Simulation summary

Crystal, Space group, Case, Method, Refractive index at 633 nm (for photon energies below the direct gap), Double refraction at 633 nm (if that is longer than the direct-gap wavelength)
orthorhombic YMoO3, Pnma, "gap: HSE06, wavelength: 633, thickness: 200", "r²SCAN+U with independent particles and HSE06's gap, at 633 nm", 2.34, 0.101